DFT results

* VTa₂NbO₈ [Imm2, #44]: r2SCAN (remark: doubtful: it includes the strain energy of another functional's geometry) ΔHf -2.88 eV/atom
* Mo₄Se₃Te₅ [Pm, #6]: LDA (remark: doubtful: it includes the strain energy of another functional's geometry) ΔHf -0.37 eV/atom
* PbSn [R-3m, #166]: rSCAN (remark: doubtful: it includes the strain energy of another functional's geometry) ΔHf 0.13 eV/atom
* CuCrAsI [R3m, #160]: PBE ΔHf 0.10 eV/atom
* K2Al2SO3 [R-3m]: r2SCAN (remark: doubtful: it includes the strain energy of another functional's geometry) ΔHf -2.44 eV/atom
* NaBi₂ [Fd-3m, #227]: PET-OMat-S (machine-learned potential) ΔHf -0.15 eV/atom
* SnSiO₄ [F-43m, #216]: PBE ΔHf -1.98 eV/atom
* BaSrZr₂Te₆ [P-6m2, #187]: optB88-vdW ΔHf -1.20 eV/atom
* CaPdCoAs₂ [P-4m2, #115]: PET-OMat-S (machine-learned potential) ΔHf -0.59 eV/atom
* AgAlPt3O8 [R3m]: MACE-MPA-0+D3(BJ) (machine-learned potential) ΔHf -0.93 eV/atom
* Cd₃HgZnSe₅ [Cm, #8]: MACE-MPA-0 (machine-learned potential) ΔHf -0.56 eV/atom
* CdHg₅Te₆ [P31m, #157]: AM05 (remark: doubtful: it includes the strain energy of another functional's geometry) ΔHf -0.21 eV/atom